Formula  Symmetry  System  Method  Remark  Computed smallest direct gap [eV]
ordered Ge0.5Si2.5N4  R-3m  -  HSE06@PBE  -  3.632
SnSi5  P3m1  +0.5% (0001) biaxial strain  PBE0  doubtful: the step to a band edge, which was taken from another method's bands, may not hold here  1.644